Computed values

| Formula | Symmetry | Theory | Electron density-of-states effective mass [m0] | 300 K effective density of conduction-band states NC [cm^-3] | Spacing of the two lowest CBs [eV] | Effective mass (holes) [m0] | Density of states effective mass of holes [m0] | Nv at 300 K [cm^-3] |
|---|---|---|---|---|---|---|---|---|
| FrAsTeO₆ | P312 | r2SCAN meta-GGA | 0.49 | 8.5e+18 | 2.23 | 2.8 | 3.8 | 1.9e+20 |